Simulation summary

r²SCAN+rVV10 predicts that a-S$_{40}$As$_{23}$Se$_{23}$Ge$_{14}$ (remark: a learned potential made the glass) has a mass density (ρ) of 3.409 g/cm^3, a Young's modulus of elasticity of 14.5 GPa, an average atomic coordination of 2.51, a mean nearest-neighbour bond distance of 2.312 Å and an E$_{form}$ of -0.150 eV/atom.